First-principles data

According to WC, a neutral bromine monovacancy (V_Br) (next to 1 Ca and 2 Pb) in a sheet of CaPb2Br6 (27-site supercell) has a net spin moment of the cell of 1 μB and a largest spin moment on one atom of 0.369 μB.

According to BEEF-vdW, Cu substituting for Pd in Mg2YPd (Cmcm) (1 in 6) has a density of states within about 0.4 eV of the Fermi level of 0.591 states/eV per atom.